Computed values

Formula, System, Theory, Remark, Quadrupole coupling C_Q of ¹⁷O [MHz], Field-gradient asymmetry η
"InGaZnO₄ (amorphous, low density, 4.75 g/cm³)", "O atom (bonded to 2 In, 1 Ga and 1 Zn; 3.92 Å from the defect) at interstitial H (charge -1; as a hydroxyl; nearest metals In at 2.5 Å, Zn at 2.6 Å, In at 2.8 Å, Zn at 2.8 Å and Zn at 2.8 Å)", DFT-r2SCAN, "such values missed their lab check; a learned potential made the glass; metals trap two of the electrons, and in HSE06 such forms are almost never as stable as charge +1; includes a lasting rearrangement of the glass", 2.61, 0.48